ZrHfGe₂ in No. 6
functional: LAK
remark: doubtful: it includes the strain energy of another functional's geometry
mixing energy relative to ZrGe and HfGe in the Cmcm structure: 1.734 meV/atom

ZrHf₃Ge₄ in No. 8
functional: TM
remark: doubtful: it includes the strain energy of another functional's geometry
mixing energy relative to ZrGe and HfGe in the Cmcm structure: 0.713 meV/atom